{"compound": "tetragonal AlGa4Cu", "space_group": "I4/mcm, tetragonal", "method": "DFT-r2SCAN", "reflectivity for light of wavelength 450 nm [%]": 83, "reflectivity for light of wavelength 550 nm [%]": 82, "reflectivity for light of wavelength 633 nm [%]": 81, "reflectivity for light of wavelength 650 nm [%]": 81}
{"compound": "tetragonal TiZrAm2O6", "space_group": "I4/m, tetragonal", "method": "r2SCAN+U", "reflectivity for light of wavelength 450 nm [%]": 19, "reflectivity for light of wavelength 550 nm [%]": 20, "reflectivity for light of wavelength 633 nm [%]": 16, "reflectivity for light of wavelength 650 nm [%]": 14}
{"compound": "tetragonal Ga2ScCa", "space_group": "P4/mmm, tetragonal", "method": "DFT-r2SCAN", "reflectivity for light of wavelength 450 nm [%]": 56, "reflectivity for light of wavelength 550 nm [%]": 58, "reflectivity for light of wavelength 633 nm [%]": 55, "reflectivity for light of wavelength 650 nm [%]": 54}
{"compound": "YHfZn17", "space_group": "R3m", "method": "DFT-r2SCAN", "reflectivity for light of wavelength 450 nm [%]": 63, "reflectivity for light of wavelength 550 nm [%]": 59, "reflectivity for light of wavelength 633 nm [%]": 59, "reflectivity for light of wavelength 650 nm [%]": 59}